AlBNP (No. 26), +1% isotropic strain within the (001) plane
functional: PBEsol on HSE06 bands with spin–orbit coupling
300 K electron mobility averaged over x, y and z: 89.52 cm² V⁻¹ s⁻¹
mean μ_e in the strained plane at room temperature: 116.9 cm² V⁻¹ s⁻¹
μ_n (300 K, normal to strain plane): 34.78 cm² V⁻¹ s⁻¹
hole mobility at room temperature averaged over x, y and z: 147.0 cm² V⁻¹ s⁻¹
hole mobility at room temperature averaged over directions in the strained plane: 180.8 cm² V⁻¹ s⁻¹
out-of-plane hole mobility at room temperature (normal to the strain plane): 79.24 cm² V⁻¹ s⁻¹

ScCl₃ (scandium(III) chloride) (No. 148)
functional: rVV10
E_f: -2.35 eV/atom
experiment: formation enthalpy = -925.1 kJ/mol (298 K)